Formula; Symmetry; Functional; Remark; Energy of mixing from PdAgO2 and NiAgO2 in the P2/m structure [meV/atom]
NiPdAg₂O₄; P2/m; optPBE-vdW; doubtful: the cell and its end members may not have kept one structure; 26.39